Simulation summary

We ran MACE-MPA-0 (machine-learned potential) on a neutral V_Zn center in ordered Mg0.5Zn0.5S in No. 115 (+1.5% biaxial (001) strain, 32-atom supercell, elemental reference states) and found that its defect formation enthalpy ΔHf is 4.01 eV.

When a neutral Zn_Te center in ordered ZnSe0.5Te0.5 in No. 160 (28-site supercell, all Δμ = 0 relative to the elemental phases) is calculated with DFT (LDA) (remark: doubtful: it includes the strain energy of another functional's geometry), the defect formation enthalpy ΔHf is 3.69 eV.

When a neutral Sr_Bi center (site 1 of 3) in Bi3OSr5 in No. 69 (36-site supercell, all Δμ = 0 relative to the elemental phases) is calculated with hybrid DFT (HSE06) (remark: doubtful: it includes the strain energy of another functional's geometry), the defect formation enthalpy ΔHf is 3.92 eV.

We ran MS-PBEl on a neutral Ru-on-Hf antisite (13-fold site) in Hf6RuAl2 in P-62m (27-atom cell, from the pure elements) (remark: doubtful: it includes the strain energy of another functional's geometry) and found that its defect formation enthalpy ΔHf is 0.40 eV.

When a neutral O_i center in Al3PSb2 in No. 6 (48-site supercell, all Δμ = 0 relative to the elemental phases) is calculated with r²SCAN+D4 (remark: doubtful: it includes the strain energy of another functional's geometry), the defect formation enthalpy ΔHf is -2.89 eV.

We ran DFT (r2SCAN) on a neutral V_Zr center in In3Se8TiZr3 in No. 166 (30-site supercell, all Δμ = 0 relative to the elemental phases) (remark: doubtful: it includes the strain energy of another functional's geometry) and found that its defect formation enthalpy ΔHf is 1.93 eV.

When a neutral Pd-on-Nb antisite in Nb2Pd9Zn in P4/mmm (24-atom cell, from the pure elements) is calculated with DFT-PBEsol, the defect formation enthalpy ΔHf is 1.74 eV.

When a neutral V_F center in FFeO3Sr2 in No. 107 (28-site supercell, all Δμ = 0 relative to the elemental phases) is calculated with DFT-PBEsol, the defect formation enthalpy ΔHf is 5.75 eV.

We ran hybrid DFT (HSE06) on a neutral In_As center (site 3 of 6) in As6In8PSb in No. 8 (32-site supercell, all Δμ = 0 relative to the elemental phases) (remark: doubtful: it includes the strain energy of another functional's geometry) and found that its defect formation enthalpy ΔHf is 2.37 eV.

We ran MACE-MPA-0 (machine-learned potential) on a neutral V_As center (next to 3 Mo and 1 Nb) in As3MoNb in No. 12 (30-site supercell, all Δμ = 0 relative to the elemental phases) and found that its defect formation enthalpy ΔHf is 2.74 eV.

When a neutral H_i center in LiMnSb in No. 129 (24-site supercell, all Δμ = 0 relative to the elemental phases) is calculated with hybrid DFT (HSE06) (remark: doubtful: it includes the strain energy of another functional's geometry), the defect formation enthalpy ΔHf is 1.10 eV.

When a neutral Mg_Sn center in Au2MgSn in No. 123 (32-site supercell, all Δμ = 0 relative to the elemental phases) is calculated with DFT-PBEsol, the defect formation enthalpy ΔHf is -0.83 eV.

We ran r²SCAN+D4+SOC on a neutral Al_Zn center in AlGaSe3TeZn in No. 1 (35-site supercell, all Δμ = 0 relative to the elemental phases) (remark: doubtful: it includes the strain energy of another functional's geometry) and found that its defect formation enthalpy ΔHf is 1.23 eV.

We ran GAM on a neutral V_Zn center (next to 8 Ti and 6 Zn) in HfTi2Zn3 in No. 123 (24-site supercell, all Δμ = 0 relative to the elemental phases) and found that its defect formation enthalpy ΔHf is 2.68 eV.

We ran PET-OMat-S (machine-learned potential) on a neutral Sb_Ga center (site 2 of 5) in Ga5InP3Sb3 in No. 1 (24-site supercell, all Δμ = 0 relative to the elemental phases) and found that its defect formation enthalpy ΔHf is 1.53 eV.

When a neutral Sn_In center (next to 1 In, 6 Ni and 2 Sn) in InNi2Sn in No. 25 (24-site supercell, all Δμ = 0 relative to the elemental phases) is calculated with SevenNet-0 (machine-learned potential), the defect formation enthalpy ΔHf is -0.21 eV.